r2SCAN+rVV10 run on methylated a-SiO2 (SiOCH model) with 2.8 Si-CH3 and 1.4 OH per nm², reaction phenol → OPh* + H* (by O-H scission, opening one of the surface's Si-O bonds), A = 1.45 nm² per cell (remark: one patch of a glass that a learned potential made; the slab may have a lower form) finished: Bader charge of the reacting Si atom at the transition state = 3.35 e, Bader charge of the reacting H atom at the transition state = 0.64 e